Calculated properties

| Crystal | Space group | Method | Mean atomic volume [Å3/atom] |
|---|---|---|---|
| BaSr2UO6 | Pc | DFT (r2SCAN) | 16.8 |
| Ba1 O6 Ru1 Sr1 Y1 | F-43m, cubic | DFT (r2SCAN) | 14.2 |